reaction Al(N(CH3)2)(dmap)* → Al(dmap)* + N(CH3)2* on Al-terminated NiAl(100), dmap: 1-dimethylamino-2-propoxide by optB88-vdW//rev-vdW-DF2 (remark: this method puts whole depositions too far uphill) → reaction energy (each species adsorbed separately) -0.06 eV
HfSi(210) surface reaction SiClOCH3* → SiOCH3* + Cl* (Si-terminated slab, cell edges b < c < a) by r2SCAN+rVV10//rev-vdW-DF2 (remark: not checked against measurements) → reaction energy (each species adsorbed separately) -0.22 eV
reaction AlHCl* → AlCl* + H* on Al-terminated D023-ZrAl3(110) by r2SCAN+rVV10//rev-vdW-DF2 (remark: this method puts whole depositions too far uphill) → reaction energy (each species adsorbed separately) 0.05 eV
the reaction Al(acac)(CH3)2* → Al(CH3)2* + acac* on Co(0001), acac: acetylacetonate by optB88-vdW//rev-vdW-DF2 (remark: this method puts whole depositions too far uphill) → reaction energy (each species adsorbed separately) 0.84 eV
the reaction Si2H6* → 2 SiH3* on Si-terminated NbSi2(10-12) precovered with 7.8 CH3O per nm², 1.53 nm² cell by optB88-vdW//rev-vdW-DF2 (remark: not checked against measurements; the surface itself rearranges; an adsorbed state may be short-lived; it may split as it lands; the layer rearranges into a higher form than its reference, and a lower one may exist) → reaction energy (each species adsorbed separately) 0.67 eV
Ta(CH3OH)(CH3O)4N* decomposition to Ta(CH3O)4N* and CH3OH* over the N-terminated (10-11) facet of epsilon-TaN by r2SCAN+rVV10//rev-vdW-DF2 (remark: this method puts whole depositions too far uphill) → reaction energy (each species adsorbed separately) -1.02 eV
CH2C* → CH2* + C* on Si/Ti-terminated Ti5Si3(0001) by optB88-vdW//rev-vdW-DF2 (remark: not checked against measurements; the program warned about an electronic state; an adsorbed atom has sunk below the surface) → reaction energy (each species adsorbed separately) -2.59 eV
*NH3 + *F → *NH2 + *HF on the mixed Al/Ru-terminated RuAl(110) surface by r2SCAN+rVV10//rev-vdW-DF2 (remark: not checked against measurements; the slab's lower magnetic state isn't used) → reaction energy (each species adsorbed separately) 1.01 eV